1. alpha′-Ag3In: DFT-PBE (remark: doubtful) mean density of states in a window of roughly ±0.4 eV centred on EF 0.326 states/eV per atom
2. A15 AuTi3, neutral antisite Ti on the Au sublattice (Ti_Au), 32 atoms/cell: r2SCAN+rVV10 mean density of states in a window of roughly ±0.4 eV centred on EF 1.162 states/eV per atom
3. GeSiTi in F222, no. 22, neutral Ti monovacancy (V_Ti) (next to 6 Ge and 4 Si), 36 atoms/cell: DFT-PBEsol mean density of states in a window of roughly ±0.4 eV centred on EF 0.428 states/eV per atom
4. GeFe2O4 in I41/amd, Al substituting for Ge, 1 in 4: vdW-DF2 mean density of states in a window of roughly ±0.4 eV centred on EF 0.432 states/eV per atom, spin polarisation near the Fermi level -98.56 %, total spin magnetic moment of the cell 33 μ_B, largest single-site spin moment (m_max) 3.612 μ_B